the gas-phase dissociative ionization e⁻ + GeH2(SMe2) → GeH(SMe2)⁺ + H + 2 e⁻ was studied in B2GP-PLYP-D3(BJ)//ωB97X-D3(BJ) (remark: not checked against measurements), where its 0 K thermochemical threshold energy equals 9.07 eV.
the gas-phase ion-pair formation e⁻ + SbOF → SbO⁺ + F⁻ + e⁻ was studied in PBE0-D3(BJ)//ωB97X-D3(BJ) (remark: not checked against measurements), where its 0 K thermochemical threshold energy equals 9.53 eV.
the gas-phase dissociative ionization e⁻ + AlCl2(OMe) → AlCl2⁺ + OCH3 + 2 e⁻ was studied in B2GP-PLYP-D3(BJ)//ωB97X-D3(BJ) (remark: not checked against measurements), where its 0 K thermochemical threshold energy equals 12.66 eV.
Within PBE0-D3(BJ)//ωB97X-D3(BJ), the gas-phase dissociative ionization e⁻ + W(C6H6)(CO)3 → W(CO)3 + C6H6⁺ + 2 e⁻ (remark: not checked against measurements) is found to have a 0 K thermochemical threshold energy of 12.36 eV.
the gas-phase dissociative electron attachment e⁻ + Si(O)MeF → SiOF + CH3⁻ was studied in r2SCAN-D4//ωB97X-D3(BJ) (remark: not checked against measurements), where its 0 K thermochemical threshold energy equals 3.62 eV.
Within ωB97M-V//ωB97X-D3(BJ), the gas-phase dissociative ionization e⁻ + Zn(OMe)2 → Zn(OMe) + OCH3⁺ (rearranged) + 2 e⁻ (remark: not checked against measurements) is found to have a 0 K thermochemical threshold energy of 10.65 eV.
Within B2GP-PLYP-D3(BJ)//ωB97X-D3(BJ), the gas-phase reaction e + SiHCl2I → SiHCl2 + I⁺ + 2e (remark: not checked against measurements) is found to have a 0 K thermochemical threshold energy of 13.39 eV.
electron-impact cracking of CF2=CH gas to F⁺ + C2HF + 2e⁻ (parent molecule: 2,2-difluorovinyl radical) was studied in r2SCAN-D4//ωB97X-D3(BJ) (remark: not checked against measurements), where its 0 K thermochemical threshold energy equals 20.60 eV.
Within CCSD(T)//ωB97X-D3(BJ), the gas-phase reaction e + TiCl(OH)2 → Ti(OH)2 + Cl⁺ + 2e (remark: not checked against measurements) is found to have a 0 K thermochemical threshold energy of 17.83 eV.
Within r2SCAN-D4//ωB97X-D3(BJ), the electron-attachment-induced fragmentation of vapor-phase CFBrI into CFBr⁻ and neutral I (remark: not checked against measurements) is found to have a 0 K thermochemical threshold energy of 0.05 eV.
the gas-phase dissociative ionization e⁻ + In(NHMe) → In⁺ + NHMe + 2 e⁻ was studied in PBE0-D3(BJ)//ωB97X-D3(BJ) (remark: not checked against measurements), where its 0 K thermochemical threshold energy equals 8.41 eV.
Within CCSD(T)//ωB97X-D3(BJ), the gas-phase electron-impact dissociative ionization e + FeI(CO)2 → FeI(CO)⁺ + CO + 2e (remark: not checked against measurements) is found to have a 0 K thermochemical threshold energy of 8.80 eV.
the reaction AlF(OH)(g) + e⁻ → Al(OH)⁺(g) + F⁻(g) + e⁻ was studied in PBE0-D3(BJ)//ωB97X-D3(BJ) (remark: not checked against measurements), where its 0 K thermochemical threshold energy equals 10.27 eV.
Within r2SCAN-D4//ωB97X-D3(BJ), the reaction BClI2(g) + e⁻ → BClI⁺(g) + I(g) + 2e⁻ (remark: not checked against measurements) is found to have a 0 K thermochemical threshold energy of 10.39 eV.
dissociative attachment (e + MnO → Mn + O⁻, gas phase) was studied in PBE0-D3(BJ)//ωB97X-D3(BJ) (remark: not checked against measurements), where its 0 K thermochemical threshold energy equals 2.60 eV.
Within r2SCAN-D4//ωB97X-D3(BJ), the gas-phase dissociative electron attachment e⁻ + InH2(iPr) → InH(iPr) + H⁻ (remark: not checked against measurements) is found to have a 0 K thermochemical threshold energy of 2.14 eV.